At the PET-OMat-S (machine-learned potential) level, RuCo2Ni (R3m) shows a lowest optical phonon at the zone centre (negative if imaginary) of 101.9 cm⁻¹. According to GGA-PBEsol, CuMgNaF6 (P312, trigonal) (remark: doubtful) has a mean electron mass of 6.26 electron masses. At the v2-sregTM level, a neutral Ti vacancy (3-fold site) in Ti3InN2 (P63/mmc) (48-atom cell) shows a density of states within about 0.4 eV of the Fermi level of 0.487 states/eV per atom. At the GGA-PBEsol level, MnCo3Ni3 (P63/m) shows a net moment of 1.30 μB per atom. According to r2SCAN+rVV10, PbFrCO3F (P-6m2, hexagonal) has a volume of 18.2 Å³ per atom. According to r²SCAN, the (001) surface plane of IrTaSi (Pnma, orthorhombic) (10.9 Å slab) has a mean distance to the nearest neighbour of 2.472 Å, a distance between the film's outermost nuclei of 9.395 Å and a shortest distance between two atoms of 2.366 Å. According to rev-vdW-DF2, an ultrathin sheet of ZrSHCl (R3m, rhombohedral) (2-layer-thick film) (remark: doubtful) has an electron affinity of 6.02 eV. According to HSE, Co_Ni in Zn3Ni2Ti2 (R-3m, rhombohedral) (1 out of 8) has a density of states within about 0.4 eV of the Fermi level of 0.362 states/eV per atom. At the GGA-PBEsol level, MnGdSb2O8 (P2, monoclinic) shows a mean distance from Gd to its 6 nearest neighbours of 2.270 Å and a mean distance from Mn to its 6 nearest neighbours of 2.079 Å. At the r2SCAN+D3(BJ)-ATM level, Sb_Se (next to 1 Cu) in CuLa2CsSe4 (Cmcm, orthorhombic) (1 out of 16) (remark: doubtful: it includes the strain energy of another functional's geometry) shows a substitution energy of 3.21 eV. According to GGA-PBEsol, P substituting for Se (4-fold site) in Fe3Se4 (R-3) (1 in 16) (remark: doubtful: the average over energy may be far from the value at the Fermi level itself, and can even change the other way) has a density of states within about 0.4 eV of the Fermi level of 0.715 states/eV per atom and a spin polarisation near the Fermi level of 11.17 %. At the GGA-PBEsol level, the (100) surface plane of Ga2Co5Mn (I4/mmm, tetragonal) (10.0 Å slab) shows a net moment of 1.15 μB per atom. At the LDA level, B_C (site 4 of 6) in Sn2Si5C6Ge (R3m, rhombohedral) (1 out of 18) (remark: doubtful: it includes the strain energy of another functional's geometry) shows a substitution energy of -0.40 eV. According to AM05, AlRu2Nb (Fm-3m, cubic) has a density of states within about 0.4 eV of the Fermi level of 0.127 states/eV per atom. According to r2SCAN+SOC, the (110) surface plane of rock-salt indium monoarsenide (Fm-3m, cubic) (8.0 Å slab) has a density of states within about 0.2 eV of the Fermi level of 0.341 states/eV per atom. According to EAM (force field), the (100) surface plane of Mo5W7 (C2/m, monoclinic) (6.7 Å slab) has a surface energy of 2.34 J/m². At the SCAN+rVV10 level, TiCrAl6 (P4/mmm) shows a density of states within about 0.4 eV of the Fermi level of 0.360 states/eV per atom, a spin polarisation near the Fermi level of -27.46 % and a largest spin moment on one atom of 2.931 μB. At the LDA level, the (11-20) surface of Hf4GePN2 (P-6m2) (8.2 Å film) shows a work function of 3.82 eV. At the GGA-PBEsol level, the (101) surface plane of In3La5 (I4/mcm, tetragonal) (8.3 Å slab) shows a surface energy of 0.89 J/m². According to r²SCAN, As_O in double perovskite strontium aluminum niobate (1 out of 24) has a mean distance from the doped site to its 2 nearest neighbours of 2.361 Å and a change in volume per atom of 6.788 %. At the PET-MAD-S 1.6 (machine-learned potential) level, TaBa2S2Se2 (I4/mmm, tetragonal) shows an elastic constant C44 of 20.29 GPa, a Poisson's ratio (Hill average) of 0.278, a longitudinal speed of sound in a polycrystal of 4.085 km/s, a transverse speed of sound in a polycrystal of 2.266 km/s and an elastic Debye temperature of 249.8 K. According to r2SCAN+rVV10, the (10-10) surface plane of FePdTe2 (P-3m1, trigonal) (10.3 Å slab) has a net moment of 0.79 μB per atom. According to SG4, HgZn3Sr4O8 (R-3m, rhombohedral) has an energy of mixing from SrZnO2 and SrHgO2 in the R-3m structure of 6.454 meV/atom. According to PET-OMAD-S (machine-learned potential), Au5Lu3 (P-62m, hexagonal) has an energy of formation of -0.74 eV per atom.